hybrid DFT (HSE06) run on hexagonal La2O3 in P-3m1, C on O's site, net spin 0 μB at charge +4 and 1 μB at charge +3, in a metastable form at charge +3 (remark: it has rearranged away from the named sites; one charge is never the lowest (negative U); an unsure charge correction; the host also self-traps holes; such energies were too low in their lab check) finished: vertical optical emission energy, defect to valence band, charge +3 before capture = 1.91 eV, vertical photoionisation energy for hole release from charge state +4 = 4.66 eV
r²SCAN+rVV10 run on α-cristobalite SiO2(101) surface with 4.9 single silanol groups/nm², reaction O-H* + SiH3(NEt2) → O-SiH3* + HNEt2 (first ligand exchange), cell area 1.63 nm² (remark: charges from the smooth valence density) finished: net charge on the reacting O atom from Bader analysis of the transition state = -1.56 e, net charge on the reacting H atom from Bader analysis of the transition state = 0.55 e, net charge on the reacting Si atom from Bader analysis of the transition state = 2.70 e, net charge on the reacting N atom from Bader analysis of the transition state = -1.43 e